First-principles data

cubic Sc₂GeSe₄ in Fd3̄m by LDA -> average volume per atom 24.7 Å³ per atom
pyrite-type SiN₂, ε_[001] = -1.2%, uniaxial by PBEsol -> m_e* 0.65 m0
hexagonal Mn₆AlGe in P6̄m2 by r2SCAN+rVV10 (remark: not the ground state) -> DOS within ~0.2 eV of E_F 0.670 states/eV per atom, DOS spin polarization near E_F -35.17 %, largest local spin magnetic moment μ_spin 3.482 Bohr magnetons
tetragonal MnFe₃Co in I4mm by HSE06 -> net magnetization 2.79 μB/atom
tetragonal Fe₇InN₂ in P4/mmm by PBEsol -> average volume per atom 10.6 Å³ per atom
orthorhombic Zr₂Cu₃AgSn₄ in C222 by r2SCAN -> theoretical energy gap 0.00 eV
CsCl-type HfRu, ε_[111] = -1.5%, uniaxial by BLYP -> DOS within ~0.2 eV of E_F 0.276 states/eV per atom, average v_F 6.099 10⁵ m/s, energy relative to the unstrained structure 2.366 meV per atom, uniaxial stress (tension positive) -2.800 GPa
YGaCO in P63mc by r2SCAN -> m_e* 0.62 m0
orthorhombic HfAlGe in Cmcm by PET-OMat-S (machine-learned potential) -> formation energy per atom -0.45 eV atom⁻¹
monoclinic Li₅HF₄ in C2/m by PET-MAD-S 1.6 (machine-learned potential) -> formation energy per atom -2.65 eV atom⁻¹
monoclinic Ca₂LaBiO₆ in C2/m by r2SCAN -> isotropic aggregate V_S 2.909 km s⁻¹, Debye temperature Θ_D from the average sound velocity 391.6 K
orthorhombic Bi₂GeO₅ in Cmc2₁, +1% equibiaxial strain in (100) by HSE06 -> theoretical energy gap 3.65 eV [experimental value: Bi2GeO5 (orthorhombic, Cmc21): optical gap = 3.35 eV (powder, nanostructure, from absorption edge near 370 nm, nanosheet microflowers, UV-vis diffuse reflectance)]
orthorhombic Ti₄Ga₃Al in Pmm2 by PBEsol -> DOS within ~0.2 eV of E_F 0.748 states/eV per atom, G_H 64.01 GPa, isotropic Young's modulus in the Voigt–Reuss–Hill (VRH) scheme 164.2 GPa, Poisson's ratio ν_H in the Hill approximation 0.282, speed of sound (longitudinal, polycrystalline) 6.109 km s⁻¹, isotropic aggregate V_S 3.365 km s⁻¹
monoclinic Mg₄WTe₃O₁₆ in C2 by HSE06 -> average volume per atom 10.9 Å³ per atom
trigonal Pt₃TeS₃Se₂ in P3m1 by r2SCAN+rVV10 -> DOS within ~0.2 eV of E_F 0.152 states/eV per atom
rhombohedral LaKSeTe in R3m by TPSS -> hole eff. mass (directional harmonic avg.) 0.597 m0
orthorhombic AlGaB₄ in Fmm2 by HSE06 -> DOS within ~0.4 eV of E_F 0.118 states/eV per atom
rhombohedral In₂Ga₄AlP₇ in R3m, at 4.5 GPa by GFN1-xTB (tight binding) -> average volume per atom 21.9 Å³ per atom
trigonal MnN₂S₂ in P3̄m1 by rSCAN (remark: doubtful: it includes the strain energy of another functional's geometry) -> formation energy per atom -0.46 eV atom⁻¹
tetragonal TaTi₃ in I4/mmm by TPSS -> DOS within ~0.2 eV of E_F 1.544 states/eV per atom, average v_F 3.063 10⁵ m/s
Ge4SSeTe2 in I-42m by r2SCAN -> DOS within ~0.2 eV of E_F 0.381 states/eV per atom
orthorhombic IrCu₂Al₄ in Cmmm by r2SCAN -> DOS within ~0.2 eV of E_F 0.227 states/eV per atom
monoclinic C₄H₈N₂S₂ in C2/c, at 2 GPa by HSE06+BSE -> lowest direct exciton binding energy 1.482 eV, optical gap (lowest bright exciton) 4.097 eV, RI at 589 nm (incl. excitons) 2.015
trigonal ScAl₆GaN₈ in P3m1, ε_[0001] = +1.2%, uniaxial by r2SCAN -> average volume per atom 11.1 Å³ per atom
tetragonal Hf₃Mo₄ in I4/mmm by PET-MAD-S 1.6 (machine-learned potential) -> frequency of the lowest Γ-point optical mode (negative values denote imaginary frequencies) 58.45 cm⁻¹
monoclinic VReSe₄ in Cm, at 6 GPa by rVV10 -> DOS within ~0.2 eV of E_F 0.388 states/eV per atom
Ru2Pt2PdMn2Ni in C2/m, on the lattice of Fe2Pt2PdMn2Ni by r2SCAN+rVV10 (remark: doubtful) -> DOS within ~0.2 eV of E_F 0.927 states/eV per atom, DOS spin polarization near E_F 47.01 %, largest local spin magnetic moment μ_spin 3.876 Bohr magnetons
NaTaSe3 in Pnma, at 3 GPa by HISS -> average volume per atom 24.2 Å³ per atom
cubic MgSnF₆ in Fm3̄m, at the lattice parameters of MgTiF₆ by HSE06+BSE -> lowest direct exciton binding energy 2.579 eV, optical gap (lowest bright exciton) 6.173 eV, RI at 589 nm (incl. excitons) 1.430
rhombohedral MgLa₂SiO₆ in R3̄ by PBEsol -> bulk modulus B_0 178 GPa
AuAg6 in R-3m, at 10 GPa by r2SCAN -> average volume per atom 16.2 Å³ per atom
tetragonal Sr₂NiO₃F in P4/nmm by r2SCAN -> DOS within ~0.4 eV of E_F 0.225 states/eV per atom, DOS spin polarization near E_F 52.93 %, G_H 56.59 GPa, isotropic Young's modulus in the Voigt–Reuss–Hill (VRH) scheme 145.5 GPa, elastic stiffness coefficient c11 197.6 GPa, elastic stiffness coefficient c12 76.95 GPa